First-principles data

compound & space group & case & theory & remark & result \\
\hline
Cu₃NbS₃Se & R3m & - & PET-OMat-S (machine-learned potential) & - & polycrystalline shear modulus in the Voigt-Reuss-Hill approximation 24.49 GPa; E_Hill 60.67 GPa; C11 68.49 GPa; C12 19.31 GPa; C13 27.07 GPa; C33 64.64 GPa \\
Nb₂Ru₃IrCo₂ & Pmm2 & - & SevenNet-0 (machine-learned potential) & - & ΔH_f -0.18 eV/atom \\
ZrVMoN₃ & I4mm & - & r2SCAN & doubtful: a missing or small moment may come from starting with too little spin, or none & mean atomic volume 10.6 Å³/atom \\
lanthanum lutetium oxide & P3m1 & +1.5% uniaxial strain along [11-20] & r2SCAN & doubtful & electron effective mass m* 1.21 m_e \\